Computed values

With GFN1-xTB (tight binding), we obtain for Sn₃Si₂ (R-3m) (+1% equibiaxial strain in (0001)) an E_strain of 1.715 meV/atom and a mean biaxial stress (tension positive) of 1.018 GPa.
With MACE-MPA-0 (machine-learned potential), we obtain for BaAl₂ZrO₆ (P2₁/c) (-1.2% equibiaxial strain in (001)) an E_strain of 2.093 meV/atom and a mean biaxial stress (tension positive) of -1.979 GPa.
Calculations on Sc5Ge3 (P63/mcm) (+3% biaxial strain in the (0001) plane) with r2SCAN (remark: doubtful) yield an E_strain of 25.77 meV/atom.
With MACE-MPA-0 (machine-learned potential), we obtain for antifluorite K2ReCl6 (Fm-3m) (+3% uniaxial strain along [001], other dimensions held) (remark: not the ground state) an E_strain of 1.416 meV/atom and an axial stress under uniaxial loading (tensile positive) of 0.514 GPa.
Calculations on LaBiS (P4/nmm) (-2.4% equibiaxial strain in (001)) with PET-OMat-S (machine-learned potential) yield an E_strain of 18.97 meV/atom and a mean biaxial stress (tension positive) of -4.706 GPa.
With SevenNet-0 (machine-learned potential), we obtain for LiLa₂NbO₆ (P2₁/c) (+2.4% equibiaxial strain in (001)) an E_strain of 6.450 meV/atom and a mean biaxial stress (tension positive) of 3.075 GPa.
Calculations on In₂Ga₂P₃As (Pm) (+1.5% equibiaxial strain in (001)) with PBEsol yield an E_strain of 4.410 meV/atom and a mean biaxial stress (tension positive) of 2.034 GPa.
Calculations on BaIrPtO₆ (P312) (+1% equibiaxial strain in (0001)) with LDA (remark: doubtful) yield an E_strain of 2.278 meV/atom and a mean biaxial stress (tension positive) of 2.484 GPa.
Calculations on Pd₃Cu₇ (C2/m) (-1.2% [001] uniaxial strain) with MACE-MPA-0 (machine-learned potential) yield an E_strain of 0.962 meV/atom and an axial stress under uniaxial loading (tensile positive) of -2.010 GPa.
Calculations on tetragonal CaTiO3 (I4/mcm) (+0.8% uniaxial strain along [100]) with PBEsol yield an E_strain of 0.460 meV/atom and an axial stress under uniaxial loading (tensile positive) of 1.915 GPa.
With r2SCAN+D3(BJ), we obtain for C₆H₁₁NO₂ (P-1) (+0.5% [010] uniaxial strain) an E_strain of 0.033 meV/atom.
With vdW-DF-cx, we obtain for rock-salt SnTe (Fm-3m) (+1.5% uniaxial strain along [111], other dimensions held) an E_strain of 1.246 meV/atom and an axial stress under uniaxial loading (tensile positive) of 0.870 GPa.